monoclinic Ag2Al2TeS3(1 1 0) slab (C2, #5), Te termination above Al, from the bulk band edges
functional: HSE06
conduction band minimum below the vacuum level: 3.83 eV

rhombohedral PbZrO3(0001) slab (R-3, #148), Pb termination above 3 O, from the bulk band edges
functional: HSE06
conduction band minimum below the vacuum level: 1.26 eV

2H-BaMnO3(11-20) slab (P6_3/mmc, #194), O termination above BaMnO, from the bulk band edges
functional: HSE06
conduction band minimum below the vacuum level: 3.17 eV

wurtzite-derived MgGeN2(0 1 0) slab, N termination above MgGe, from the bulk band edges
functional: HSE06
conduction band minimum below the vacuum level: 2.29 eV

Ba4TeSe2S (Imma), (013) surface, ending in half a plane of Ba over Te2SeS, from the bulk band edges
functional: r2SCAN+rVV10
conduction band minimum below the vacuum level: 1.95 eV

hexagonal Ba(ClO4)2·3H2O(0001) slab (P6_3/m, #176), O termination above 3 O, from the bulk band edges
functional: HSE06
conduction band minimum below the vacuum level: 1.37 eV

monoclinic SbAsSe3(1 1 3) slab (P2_1/m, #11), Se termination above SbAsSe, Se and Se, from the bulk band edges
functional: HSE06
conduction band minimum below the vacuum level: 4.77 eV

triclinic K2Cu3(SeO3)4(0 0 1) slab (P-1, #2), Se termination above 2 O, from the bulk band edges
functional: r2SCAN
conduction band minimum below the vacuum level: 4.93 eV

hexagonal BeO(10-10) slab (P6_3/m, #176), BeO termination above Be, from the bulk band edges
functional: r2SCAN
conduction band minimum below the vacuum level: 0.57 eV
experiment: BeO (P63mc): electron affinity = 1.5 eV

monoclinic KB5O7(OH)2·H2O(1 0 0) slab (P2_1/c, #14), H termination above O2H, from the bulk band edges
functional: r2SCAN+rVV10
conduction band minimum below the vacuum level: 0.50 eV

orthorhombic CsLiCdP2O7(1 1 0) slab (Pmc2_1, #26), 2 Cs termination above O, from the bulk band edges
functional: HSE06
conduction band minimum below the vacuum level: 1.27 eV

monoclinic Cu2Al2SeS3(2 0 -1) slab (C2, #5), S termination above Al, from the bulk band edges
functional: r2SCAN
conduction band minimum below the vacuum level: 3.64 eV

cubic Y3Cu3Sb4(2 1 1) slab (I-43d, #220), Cu termination above Sb, from the bulk band edges
functional: HSE06
conduction band minimum below the vacuum level: 4.65 eV

SrW2O6 (C2/m), (001) surface, ending in half a plane of Sr over 3 O, from the bulk band edges
functional: r2SCAN+U
conduction band minimum below the vacuum level: 1.02 eV

tetragonal KNaPrNbO5(1 0 1) slab (P4/nmm, #129), Na termination above 2 O, from the bulk band edges
functional: HSE06
remark: 4f levels left out
conduction band minimum below the vacuum level: 0.36 eV

WOF3 (P212121), (001) surface, ending in half a plane of F over W, OF, OF, W, 4 F and W, from the bulk band edges
functional: HSE06
conduction band minimum below the vacuum level: 6.35 eV